Simulation summary

When monoclinic BaCoOS in P2$_1$/m, No. 11 is calculated with PBEsol+DMFT, the long-time d-shell moment in the paramagnet (maximum over sites) is 2.812 μB and the maximum equal-time d-shell moment is 2.850 μB.

We ran PBEsol+DMFT on a (0001) thin film of Co (≈10-Å-thick layer) and found that its long-time d-shell moment in the paramagnet (maximum over sites) is 0.933 μB, its maximum equal-time d-shell moment is 1.672 μB and its quasiparticle mass renormalisation is 2.279.

We ran PBEsol+DMFT on a $\mathrm{Co_{Ni}}$ center (site 5 of 5) in tetragonal FeMnNi$_6$ in P4/mmm, No. 123 (8.33% Co-doped) and found that its long-time d-shell moment in the paramagnet (maximum over sites) is 3.369 μB and its maximum equal-time d-shell moment is 3.563 μB.

When tetragonal BiFeO$_4$(110) in I4$_1$md, No. 109 (7.3-Å-thick slab) is calculated with PBEsol+DMFT, the long-time d-shell moment in the paramagnet (maximum over sites) is 3.651 μB and the maximum equal-time d-shell moment is 3.794 μB.

When TaNbCr4 in I-4m2 is calculated with PBEsol+DMFT, the long-time d-shell moment in the paramagnet (maximum over sites) is 0.216 μB, the maximum equal-time d-shell moment is 1.983 μB and the quasiparticle mass renormalisation is 1.238.

We ran PBEsol+DMFT on Cr substituting for Ta in HfTaSe2Te2 in Cm (25% Cr) and found that its long-time d-shell moment in the paramagnet (maximum over sites) is 3.299 μB and its maximum equal-time d-shell moment is 3.522 μB.

We ran PBEsol+DMFT on orthorhombic HfIrNiPt in Pmmm, No. 47 and found that its long-time d-shell moment in the paramagnet (maximum over sites) is 0.221 μB and its maximum equal-time d-shell moment is 1.055 μB.

We ran PBEsol+DMFT on a $\mathrm{Cl_{B}}$ center (6-fold site) in hexagonal B$_3$Ru$_2$ in P6$_3$/mmc, No. 194 (site fraction 1/24) and found that its long-time d-shell moment in the paramagnet (maximum over sites) is 0.129 μB and its maximum equal-time d-shell moment is 1.525 μB.

When orthorhombic CuFe$_2$Sc$_5$ in Fmmm, No. 69 is calculated with PBEsol+DMFT, the long-time d-shell moment in the paramagnet (maximum over sites) is 0.406 μB and the maximum equal-time d-shell moment is 1.799 μB.

When a $\mathrm{In_{Fe}}$ center in tetragonal FeGe$_2$ in I4/mcm, No. 140 (site fraction 1/8) is calculated with PBEsol+DMFT, the long-time d-shell moment in the paramagnet (maximum over sites) is 1.417 μB and the maximum equal-time d-shell moment is 2.097 μB.

We ran PBEsol+DMFT on orthorhombic Ni$_3$SbSn$_2$ in Cmcm, No. 63 and found that its long-time d-shell moment in the paramagnet (maximum over sites) is 0.055 μB, its maximum equal-time d-shell moment is 0.969 μB and its quasiparticle mass renormalisation is 1.227.

We ran PBEsol+DMFT on a $\mathrm{N_{O}}$ center in tetragonal Cu$_2$GdO$_4$ in I4$_1$/a, No. 88 (site fraction 1/16) and found that its long-time d-shell moment in the paramagnet (maximum over sites) is 0.371 μB and its maximum equal-time d-shell moment is 0.865 μB.

When hexagonal FeGe in P6/mmm, No. 191 is calculated with PBEsol+DMFT, the long-time d-shell moment in the paramagnet (maximum over sites) is 1.022 μB and the maximum equal-time d-shell moment is 1.919 μB.

When tetragonal GeLa$_2$Ru$_2$Si in P4mm, No. 99 is calculated with PBEsol+DMFT, the long-time d-shell moment in the paramagnet (maximum over sites) is 0.066 μB, the maximum equal-time d-shell moment is 1.464 μB and the quasiparticle mass renormalisation is 1.046.

When hexagonal FeSbV(11$\bar{2}$0) in P6$_3$/mmc, No. 194 (6.5-Å-thick slab) is calculated with PBEsol+DMFT, the long-time d-shell moment in the paramagnet (maximum over sites) is 1.633 μB, the maximum equal-time d-shell moment is 2.236 μB and the quasiparticle mass renormalisation is 2.535.

We ran PBEsol+DMFT on hexagonal Na$_2$NbS$_4$V in P$\bar{6}$m2, No. 187 and found that its long-time d-shell moment in the paramagnet (maximum over sites) is 0.209 μB and its maximum equal-time d-shell moment is 1.875 μB.